compound  symmetry  system  functional  remark  result
WF6 adsorbed on the fluorinated m-HfO2(-111) surface with a surface F density of 18.3 nm⁻²  -  not dissociated, surface concentration 0.76E14 cm-2  RPA@PBEsol//r2SCAN+rVV10  not checked against measurements; the surface is metastable, as it has a lower form; a bond of the surface opens  Ead (negative values indicate attraction to the surface) -0.41 eV
As_Mo in Mo(100) (site depth 1.4 Å)  -  -  RPBE on rescaled rev-vdW-DF2 geometries  the same calculation in rev-vdW-DF2 missed its lab check on pure metals  formation energy of substitutional As at the Mo site relative to AsH3(g) − 3/2 H2(g) and Mo(s) 0.24 eV; energy change on moving the impurity to this site from an equivalent site 4.6 Å below the surface -0.23 eV
SiC  P6_3mc  Li occupying an interstitial site at a (4,1) stacking fault lying in the (0001) plane, 4H polytype, Zhdanov stacking sequence running towards the silicon face, in the +1 charge state  r2SCAN (VASP)  not checked against measurements; uncertain by about 0.005 eV from the potential step across the fault  ΔE_seg (most stable site in or adjacent to the polar fault vs. the side where the guest is lower in energy, < 0 if bound) 0.011 eV
hydroxylated monoclinic ZrO2(-111), with 4.5 bridging OH per nm²  -  C atom (bonded to H and 2 C; one of 5 alike) of intact adsorbed aniline, coverage 0.75 per nm²  r2SCAN ΔSCF on r2SCAN+rVV10 geometries  its lab check passed, but had no case like this; a bond of the surface opens  C 1s BE (vs. E_vac of the adsorbate-free surface, one-point calibration to experiment) 289.31 eV